First-principles data

When the metal atom (of those within 4 Å) whose 1s level changes most at interstitial H (charge +1) in non-crystalline In-Ga oxide of metal composition In:Ga = 2:1 is calculated with LAK on r²SCAN geometries (remark: such values missed their lab check; a learned potential made the glass; some sites include a lasting rearrangement of the glass), the mean ⁷¹Ga NQCC magnitude C_Q, averaged over the 3 sites bonded to 6 O is 24.6 MHz.